Simulation summary

Formula & Symmetry & Case & Functional & Remark & Result \\
\hline
rhombohedral CaMgS2 & No. 166 & - & HSE06 & - & calculated least direct gap 4.75 eV \\
orthorhombic BaPd2Sn & No. 59 & - & derived from VASP (r2SCAN) and from the RPA on formation and cohesion (on r2SCAN's orbitals) & - & excess of the RPA's formation energy over the functional's -0.025 eV per atom \\
monoclinic hexavanadium tridecaoxide & No. 12 & - & r2SCAN+U & the magnetic order is undecided & largest atomic moment 0.80 μB; magnetisation 0.21 T; size of the spin polarisation at Fermi level 100 %; lead of parallel spins over the best other order 1 meV per magnetic atom \\
antiperovskite Mg3AsN & No. 221 & - & AFQMC on the volume (with the RPA's size correction and r2SCAN's curve) & - & bulk modulus by AFQMC 95.1 GPa; volume by AFQMC 14.94 Å³ per atom \\
tetragonal K2SiN2 & No. 122 & - & HSE06 & - & calculated least direct gap 1.39 eV \\
orthorhombic Be2PN3 & No. 36 & - & r2SCAN & - & bulk modulus 231 GPa \\
cubic La3Ni4Ga4 & No. 217 & - & r2SCAN & - & energy given off on taking up N2 4.52 eV per molecule; mass that the first step takes up as N2 1.1 % \\
rhombohedral Mn2AlCr3Se8 & No. 166 & - & r2SCAN+rVV10 & - & shear modulus 30 GPa; Young's modulus 80 GPa \\
Li2SiO3 & Cmc21 & - & HSE06 & - & calculated band gap 7.2 eV \\
rhombohedral Ga3AlO6 & No. 148 & - & r2SCAN & - & magnetic moment 0.0 μB per atom \\
cubic RuSn & No. 198 & - & r2SCAN & - & bulk modulus 169 GPa \\
fcc iridium & - & (211) surface plane & r2SCAN & - & surface energy 3.0 J/m² \\